First-principles data

Si(111), with one Cl on each top Si atom, etch step (*Si)2SiCl2 + F2(g) → (*Si)SiCl2F + *SiF (F2 breaking the Si-Si back bond; once the site has reacted with 1 Cl2), 1.15 nm² cell
functional: transition-state theory on rev-vdW-DF2//r2SCAN+rVV10
remark: r2SCAN+rVV10 missed its lab check on barriers; a lower path may exist; a structure isn't fully relaxed; an adsorbed atom starts beneath the surface; includes the strain of a crowded layer
log10 of the gas-surface reaction rate per open site in s⁻¹ at 1 Torr and 25 °C, gas phase as the initial state: -1.8
log10 of the gas-surface reaction rate per open site in s⁻¹ at 1 Torr and 250 °C, gas phase as the initial state: 0.5
log10 of the gas-surface reaction rate per open site in s⁻¹ at 1 Torr and 600 °C, gas phase as the initial state: 1.9
log10 of the kinetic constant in s⁻¹ for the adsorbed molecule passing over the barrier at 25 °C: 5.7

amorphous SiO2 with an areal fluorine density of 4.1 atoms/nm², etch step (*O)SiF3 + CF4(g) → *OCF3 + SiF4(g) (CF4 breaking the last Si-O back bond; once the site has reacted with 1 HF), reaction site: Si, initial bonds to F: 1.56, 1.57 and 1.57 Å, to O: 1.61 Å, bond broken: 1.61 Å, cell area: 1.45 nm²
functional: transition-state theory on HSE06-D3(BJ)//r2SCAN+rVV10 with a CCSD(T) cluster correction
remark: r2SCAN+rVV10 missed its lab check on barriers; one patch of a glass that a learned potential made; one site of one small amorphous model; the surface is metastable, as it has a lower form
log10 of the elementary-step rate per free surface site in s⁻¹ from the gas at p = 1 Torr and T = 25 °C: -54.5
log10 of the elementary-step rate per free surface site in s⁻¹ from the gas at p = 1 Torr and T = 250 °C: -30.5
log10 of the elementary-step rate per free surface site in s⁻¹ from the gas at p = 1 Torr and T = 600 °C: -17.5
log base 10 of the per-second reaction rate constant of the adsorbed species at 25 °C: -45.3

H:Si(001)-2×1, reaction GeH3SiH3(g) + H* → SiH3* + GeH4(g) (exchange with a surface group; the two bonds swap partners) at a surface Ge atom next to Ge, slab area 2.36 nm² per cell
functional: transition-state theory on r2SCAN+rVV10
remark: not checked against measurements
common logarithm of the reaction rate in s⁻¹ per open site under 1 Torr of reactant gas at 400 °C: -11.4
common logarithm of the reaction rate in s⁻¹ per open site under 1 Torr of reactant gas at 600 °C: -8.1
common logarithm of the reaction rate in s⁻¹ per open site under 1 Torr of reactant gas at 800 °C: -5.9
common logarithm of the reaction rate in s⁻¹ per open site under 1 Torr of reactant gas at 1000 °C: -4.5
base-10 log of the elementary-step rate constant, in s⁻¹, from the adsorbed initial state at 400 °C: -2.6
base-10 log of the elementary-step rate constant, in s⁻¹, from the adsorbed initial state at 600 °C: 1.1